Calculated properties

Calculations on trigonal Ho2CF2 [P-3m1] with r2SCAN+rVV10 yield a bulk modulus B0 of 139 GPa.
Calculations on orthorhombic Ti2CuSi4 [Cmcm] with r2SCAN yield a bulk modulus B0 of 140 GPa.
Calculations on antifluorite Rb2S [Fm-3m] with r2SCAN+rVV10 yield a bulk modulus B0 of 19 GPa.
With r2SCAN+rVV10, we obtain for orthorhombic ZrNbB2 [Amm2] a bulk modulus B0 of 222 GPa.
Calculations on orthorhombic LuFe2BC [Cmcm] with r2SCAN yield a bulk modulus B0 of 177 GPa.
With r2SCAN, we obtain for orthorhombic CaTi4N6 [Cmcm] a bulk modulus B0 of 215 GPa.
With r2SCAN+rVV10, we obtain for Bi7NbSb24S48 [Cm] a bulk modulus B0 of 32 GPa.
Calculations on monoclinic ZnSO4·H2O [C2/c] with r2SCAN+rVV10 yield a bulk modulus B0 of 66 GPa.
With r2SCAN+rVV10, we obtain for triclinic TlSbSeS [P-1] a bulk modulus B0 of 25 GPa.
Calculations on monoclinic AgMgInSe3 [Cm] with r2SCAN+rVV10 yield a bulk modulus B0 of 52 GPa.
With r2SCAN, we obtain for monoclinic CuGa5Se8 [C2] a bulk modulus B0 of 45 GPa.
With r2SCAN, we obtain for TaFe3Ni12 [P4/mmm] a bulk modulus B0 of 220 GPa.
With r2SCAN, we obtain for cubic ScCu3 [Pm-3m] a bulk modulus B0 of 113 GPa.
Calculations on tetragonal Tl2Ba2Ca3Cu4O12 [I4/mmm] with r2SCAN yield a bulk modulus B0 of 107 GPa.
With r2SCAN+rVV10, we obtain for tetragonal ordered AgIn0.5Ga0.5Te2 [I-4] a bulk modulus B0 of 47 GPa.
Calculations on orthorhombic BaPdAl [Pbcm] with r2SCAN yield a bulk modulus B0 of 40 GPa.
Calculations on Magnéli phase Ti8O15 with r2SCAN yield a bulk modulus B0 of 203 GPa.
Calculations on tetragonal LaSc5Rh4 [P4/mmm] with r2SCAN+rVV10 yield a bulk modulus B0 of 94 GPa.
Calculations on cubic In3S4 [I-43m] with r2SCAN yield a bulk modulus B0 of 54 GPa.
Calculations on tetragonal MgGeTeO6 [P42nm] with r2SCAN+rVV10 yield a bulk modulus B0 of 203 GPa.
With r2SCAN+rVV10, we obtain for hexagonal Y2GaSe [P63/mmc] a bulk modulus B0 of 71 GPa.
With r2SCAN, we obtain for hexagonal V36MoRh17C18 [P-6m2] a bulk modulus B0 of 258 GPa.
With r2SCAN+rVV10, we obtain for tetragonal ordered Mg0.25Hg0.75S [I-42m] a bulk modulus B0 of 61 GPa.
Calculations on tetragonal PtVO4 [I41md] with r2SCAN+U yield a bulk modulus B0 of 262 GPa.